Calculated properties

1. In3GaTeS3 (space group Pm), -1% biaxial strain in the (001) plane: r2SCAN distance from Ga to its farthest first-shell neighbor 2.702 Å, out-of-plane strain normal to (001) 0.370 %
2. Ba2InGaO5 (space group Cm), +0.5% biaxial strain in the (001) plane: r2SCAN distance from Ga to its farthest first-shell neighbor 2.142 Å, out-of-plane strain normal to (001) -0.600 %
3. AsGa$_{3}$In$_{3}$NP$_{4}$ (space group P1), (010) biaxial strain, ε = -1.5%: HSE06 distance from Ga to its farthest first-shell neighbor 2.389 Å, out-of-plane strain normal to (010) 1.151 %
4. AlGa$_{2}$N$_{4}$Sc (space group Pm), pressurized to 6 GPa: r2SCAN distance from Ga to its farthest first-shell neighbor 1.985 Å, relative volume change -3.054 %